| Crystal | Space group | Method | Hole eff. mass (directional harmonic avg.) [m_0] |
|---|---|---|---|
| beta-TaNO | P21/c | DFT (PBE) | 1.221 |